Compound & Symmetry & Functional & Density of states at the Fermi energy [per eV per atom] \\
\hline
Ni$_{10}$HfY & Pmmm & r²SCAN & 0.71 \\
Al$_{2}$Zn$_{3}$Ag$_{7}$ & P$\bar{1}$ & r²SCAN & 0.24 \\
Fe$_{3}$Si & P6$_{3}$/mmc & r²SCAN & 0.56 \\
Zn$_{8}$Cu$_{2}$Fe & C2/m & r²SCAN & 0.25 \\
VP & Pnma & r²SCAN & 0.36 \\
AlIrSc$_{4}$ & F$\bar{4}$3m & r²SCAN & 0.57 \\
SmPtSn & Pnma & r²SCAN & 0.48 \\
Pt$_{9}$Mn$_{2}$Sc & P4/mmm & r²SCAN & 0.76 \\
Ni$_{14}$FeSi & P4/mmm & r²SCAN & 1.14 \\
SnAlPt$_{2}$Sr & P4/nmm & r²SCAN & 0.57 \\
RhCuSr$_{2}$O$_{6}$ & I4/m & r²SCAN & 0.21 \\
SnPt$_{6}$Sb & P4/mmm & r²SCAN & 0.38 \\
Pd3Se4 & R-3m & r2SCAN+rVV10 & 0.36 \\
FeCrSb & F$\bar{4}$3m & r²SCAN & 0.63 \\
Mg2Cu9In & R-3m & r²SCAN & 0.36 \\
SnPtTe$_{4}$ & P2/m & r2SCAN+rVV10 & 0.23 \\
GaIrRuTa & I$\bar{4}$m2 & r²SCAN & 0.25 \\
Mo$_{2}$P$_{3}$ & C2/m & r²SCAN & 0.30 \\
CoZrHf & Fmmm & r²SCAN & 0.74 \\
Cr$_{4}$ZnCuSe$_{8}$ & F$\bar{4}$3m & r²SCAN & 0.36 \\
Zn$_{2}$CuCa & Cmcm & r²SCAN & 0.41 \\
Cu6AuSi & P-6m2 & r²SCAN & 0.29 \\
TaBa$_{4}$P$_{4}$ & P4$_{2}$/nmc & r2SCAN+rVV10 & 0.26 \\
PdRhMnSc & F$\bar{4}$3m & r²SCAN & 0.39 \\
Ta4V2Au3C3 & C2/c & r²SCAN & 0.59 \\
CeN & Fm$\bar{3}$m & r²SCAN & 0.88 \\
AuCuPdSc & I$\bar{4}$m2 & r²SCAN & 0.38 \\
BaGe & I4$_{1}$/amd & r²SCAN & 0.22 \\
Sc4BiSb3 & I4/mmm & r2SCAN+rVV10 & 0.15 \\
NiTiZr$_{2}$ & P4mm & r²SCAN & 1.07 \\
AgRu$_{2}$MgY$_{4}$ & R$\bar{3}$m & r²SCAN & 0.64 \\
SnIn$_{4}$LaS$_{8}$ & R3m & r2SCAN+rVV10 & 0.17 \\